reaction CH3C(CH2)CH2* + O* → tmm* + OH* on Mo(111), tmm: trimethylenemethane | harmonic transition-state theory on rev-vdW-DF2 (remark: this method missed its lab check on barriers) | log10 of the forward rate coefficient in s⁻¹ per surface site at 200 °C, for unit coverages of the reactants: 5.2 | log10 of the forward rate coefficient in s⁻¹ per surface site at 300 °C, for unit coverages of the reactants: 6.5 | log10 of the forward rate coefficient in s⁻¹ per surface site at 400 °C, for unit coverages of the reactants: 7.4 | log10 of the reverse rate constant in s⁻¹ at 300 °C, per site at unit coverages: 8.0